DFT results

Compound; Symmetry; System; Method; Result
NaAlSi; P-6m2; -; GAM; "near-Fermi-level density of states (DOS, window half-width ≈ 0.2 eV) 0.174 states/eV per atom; average band velocity magnitude at EF 3.876 10⁵ m/s"
SnMoTe4; Cm, monoclinic; -; optPBE-vdW; near-Fermi-level density of states (DOS, window half-width ≈ 0.2 eV) 0.622 states/eV per atom
YGaH6; R-3m, rhombohedral; ε_biax = +1% in the (0001) plane; HISS; "near-Fermi-level density of states (DOS, window half-width ≈ 0.2 eV) 0.025 states/eV per atom; energy relative to the unstrained structure 0.986 meV/atom; mean in-plane stress σ∥ (positive = tensile) 1.802 GPa"
YZrCu2; Amm2; -; GGA-PBEsol; "near-Fermi-level density of states (DOS, window half-width ≈ 0.2 eV) 1.161 states/eV per atom; average band velocity magnitude at EF 1.958 10⁵ m/s; direction-averaged Drude plasma frequency 3.034 eV; orientation-averaged ρλ product 13.88 10⁻¹⁶ Ω m²"
body-centered cubic K; -; ε_biax = -1% in the (001) plane; HISS; "near-Fermi-level density of states (DOS, window half-width ≈ 0.2 eV) 0.666 states/eV per atom; average band velocity magnitude at EF 9.447 10⁵ m/s"
NbCo2Cu; Fm-3m, cubic; ε_biax = -1.5% in the (001) plane; AM05; "near-Fermi-level density of states (DOS, window half-width ≈ 0.2 eV) 0.372 states/eV per atom; average band velocity magnitude at EF 3.586 10⁵ m/s; energy relative to the unstrained structure 0.941 meV/atom; mean in-plane stress σ∥ (positive = tensile) -0.740 GPa"
Nb3Mo5; P-4m2, tetragonal; -; HISS; near-Fermi-level density of states (DOS, window half-width ≈ 0.2 eV) 0.423 states/eV per atom
Si2CGe; Fmm2, orthorhombic; -2.4% [001] uniaxial strain, lateral dimensions fixed; SCAN+rVV10; "near-Fermi-level density of states (DOS, window half-width ≈ 0.2 eV) 0.029 states/eV per atom; energy relative to the unstrained structure 6.407 meV/atom; σ (uniaxial, tension positive) -5.242 GPa"
Pt2CuGa; P4/mmm, tetragonal; -; r²SCAN; "near-Fermi-level density of states (DOS, window half-width ≈ 0.2 eV) 0.194 states/eV per atom; average band velocity magnitude at EF 6.079 10⁵ m/s; direction-averaged Drude plasma frequency 4.212 eV; free-carrier plasma energy in the ab plane 3.770 eV; c-axis Drude plasma frequency 4.979 eV; orientation-averaged ρλ product 20.64 10⁻¹⁶ Ω m²"
MgCd2Te3; P-3m1, trigonal; -; GGA-PBEsol; near-Fermi-level density of states (DOS, window half-width ≈ 0.2 eV) 0.365 states/eV per atom
ordered Cd0.5Zn0.5GeBi2; I-4, tetragonal; -; r²SCAN+SOC; near-Fermi-level density of states (DOS, window half-width ≈ 0.2 eV) 0.131 states/eV per atom
VSn2S3Se3; R3, rhombohedral; ε_biax = +2.4% in the (0001) plane; r²SCAN+D3(BJ)-ATM+SOC; "near-Fermi-level density of states (DOS, window half-width ≈ 0.2 eV) 0.286 states/eV per atom; energy relative to the unstrained structure 11.26 meV/atom; mean in-plane stress σ∥ (positive = tensile) 3.140 GPa"
Fe2Co3Pd; P4mm; on the lattice of Fe2Co3Ni; GGA-PBEsol; "near-Fermi-level density of states (DOS, window half-width ≈ 0.2 eV) 1.149 states/eV per atom; spin polarisation near the Fermi level -31.97 %; max. atomic spin moment ms 2.422 μ_B"
In2SnPb; I-4m2, tetragonal; under uniaxial strain of +1% in the [010] direction; r²SCAN; "near-Fermi-level density of states (DOS, window half-width ≈ 0.2 eV) 0.519 states/eV per atom; energy relative to the unstrained structure 0.204 meV/atom; σ (uniaxial, tension positive) 0.227 GPa"
LiCo2Si; Fm-3m, cubic; -; WC; "near-Fermi-level density of states (DOS, window half-width ≈ 0.2 eV) 0.553 states/eV per atom; average band velocity magnitude at EF 3.998 10⁵ m/s"
SrLaRu2Sn2; P4mm, tetragonal; -; GGA-PBEsol; "near-Fermi-level density of states (DOS, window half-width ≈ 0.2 eV) 0.822 states/eV per atom; Voigt–Reuss–Hill shear modulus 29.08 GPa; Hill Young's modulus EH 75.39 GPa; C11 132.6 GPa; C12 58.08 GPa; C13 31.92 GPa"
W3Fe5; P4/mmm, tetragonal; at p = 4.5 GPa; WC; "near-Fermi-level density of states (DOS, window half-width ≈ 0.2 eV) 0.791 states/eV per atom; spin polarisation near the Fermi level 5.85 %; max. atomic spin moment ms 1.986 μ_B"
VPd2Au; P4/mmm, tetragonal; -; HISS+SOC; "near-Fermi-level density of states (DOS, window half-width ≈ 0.2 eV) 0.432 states/eV per atom; average band velocity magnitude at EF 6.410 10⁵ m/s; C11 288.4 GPa; C12 80.66 GPa; C13 124.7 GPa; C33 238.9 GPa"
HfNb2Mo3; Cmmm, orthorhombic; -; r²SCAN+SOC; near-Fermi-level density of states (DOS, window half-width ≈ 0.2 eV) 1.009 states/eV per atom
InGaAl2N3P; Pm, monoclinic; -; GGA-PBEsol; near-Fermi-level density of states (DOS, window half-width ≈ 0.2 eV) 0.061 states/eV per atom
TiPtS2Se2; P-3m1; -; rVV10; "near-Fermi-level density of states (DOS, window half-width ≈ 0.2 eV) 0.209 states/eV per atom; Voigt–Reuss–Hill shear modulus 28.32 GPa; Hill Young's modulus EH 70.17 GPa; C11 141.9 GPa; C12 40.44 GPa; C13 22.59 GPa"
Mg2Sc2Ni; I4/mmm; -; HSE; "near-Fermi-level density of states (DOS, window half-width ≈ 0.2 eV) 0.394 states/eV per atom; Voigt–Reuss–Hill shear modulus 36.90 GPa; Hill Young's modulus EH 92.09 GPa; C11 146.7 GPa; C12 14.26 GPa; C13 43.33 GPa"
BaAu2Ga2; I4/mmm, tetragonal; under uniaxial strain of +1.5% in the [001] direction; HSE; "near-Fermi-level density of states (DOS, window half-width ≈ 0.2 eV) 0.467 states/eV per atom; energy relative to the unstrained structure 0.534 meV/atom; σ (uniaxial, tension positive) 0.513 GPa"
ordered In0.5Ga0.5Sb; R3m, rhombohedral; -; r²SCAN; near-Fermi-level density of states (DOS, window half-width ≈ 0.2 eV) 0.020 states/eV per atom